First-principles data

Q: What does PBEsol ΔSCF on r2SCAN geometries give for lanthanum-site bismuth (Bi(La)) in hexagonal La2O3 (space group P-3m1) (charge +2, on the O site with 4 La at 2.37 to 2.45 Å, atom: Bi with 6 O at 2.12 to 2.21 Å, part of the defect) (remark: such values missed their lab check, which had only other elements; the frozen core may make Bi's shifts too large; less sure, as charge may have moved towards the hole)?
A: The Bi 4f BE shift referenced to the bismuth-on-lanthanum defect with charge 0 is 0.37 eV.